DFT results

rev-vdW-DF2//r²SCAN+rVV10 gives the etch step (*As)(*AsCl)(*Cl)2InCl → the surface without it + InCl3(g) (InCl3 leaving; once the site has reacted with 3 Cl2) on clean InAs(110) (1.57 nm² surface cell) (remark: not checked against measurements; the products lie above the transition state; the saddle covers only part of the step) an activation barrier of 0.38 eV and an overall barrier (largest rise from any state to a later one, desorption included) of 1.38 eV.
LAK on r²SCAN geometries predicts that an In atom (bonded to 5 O; to 6 O without the defect; 2.36 Å from the defect) at interstitial H (charge -1; as a hydroxyl; nearest metals In at 2.4 Å, Ga at 2.4 Å, In at 2.6 Å, In at 2.6 Å and In at 3.1 Å) in amorphous oxide of In and Ga in the atomic ratio 2:1 (remark: such values missed their lab check, which had only other elements; a learned potential made the glass; metals trap two of the electrons, and in HSE06 such forms are almost never as stable as charge +1; includes a lasting rearrangement of the glass; the sign means little, as η is near 1) has a quadrupole coupling C_Q of ¹¹⁵In of 150 MHz.
r²SCAN + one-dimensional multiphonon theory with HSE06 coupling gives Cr on Ti's site in rutile TiO2 (space group P42/mnm) (net spin 0 μB at charge +2 and 1 μB at charge +1) (remark: a lower electronic state was found; depends on the cell's size; from an extrapolated curve; other routes probably dominate; such values missed their lab check badly, and real capture can be far faster) a direct multiphonon capture cross-section at 300 K (electron capture at charge +2) of 1.1e-18 cm².
r²SCAN ΔSCF on r²SCAN+rVV10 geometries predicts that an N atom (bonded to 2 H and C, and to Ir of the surface; donating 2 H bonds to O) of intact adsorbed tBuNH2 on Ir(111) surface with a 1/4 ML (2×2) oxygen overlayer in fcc hollow sites (coverage 0.98 × 10¹⁴ cm⁻²) (remark: its lab check passed, but had no case like this) has a core-level N 1s binding energy (from the Fermi level, calibrated to one measured line) of 399.25 eV.
rev-vdW-DF2 gives the TaI4–I bond-breaking step TaI5* → TaI4* + I* on Al-terminated Al3Ta(110) with 5.0 C2H5 nm⁻² preadsorbed (surface cell area 1.4 nm²) (remark: this method missed its lab check on clean surfaces' barriers; the layer rearranges into a higher form than its reference, and a lower one may exist; it binds differently on the clean surface) an energy of the transition state less that on the clean surface, both relative to the gas of 2.29 eV.
r²SCAN ΔSCF on r²SCAN+rVV10 geometries gives a surface Al atom (bonded to 4 O, and to Cl of the adsorbate; 1.0 Å below the adsorbate-free surface's top heavy atom) beside intact adsorbed TiCl4 on clean amorphous Al2O3 surface (coverage 0.90 × 10¹⁴ cm⁻²) (remark: its lab check passed, but had no case like this; one small patch, and a learned potential made the glass; at best metastable, as a reacted form is lower) a core-level Al 2p3/2 binding-energy shift (relative to the substrate's own line) of 0.54 eV, an initial-state part of the Al 2p3/2 shift (relative to the substrate's own line) of 0.65 eV and a final-state (screening) part of the Al 2p3/2 shift (relative to the substrate's own line) of -0.11 eV.
r²SCAN with HSE06 band edges gives the point defect Sb_C in Si2CN4 (silicon carbodiimide nitride) (space group Aea2) (for atomic reservoirs at Δμ(Sb) = 0 eV and Δμ(C) = 0 eV, zero being the pure element) (remark: the host itself is unstable; the chemical potentials are unsure; not converged with the cell's size; an unsure finite-size correction; not checked against measurements) a formation energy with Fermi level at valence band top (charge -3) of 15.88 eV.
PBEsol predicts that the band of the N-C stretch of CH2 bonded to C and N (mixed with the N-C stretch of CH3 bonded to N; 3 modes per cell) at the reacting site after the step Si-H* + Hf(NEtMe)4 → Si-Hf(NEtMe)3* + HNEtMe on H–Si(111) (one Si–H bond per surface Si) (cell area 1.2 nm²) (remark: the product may have lower forms) has a harmonic wavenumber (intensity-weighted mean) of 1166 cm-1.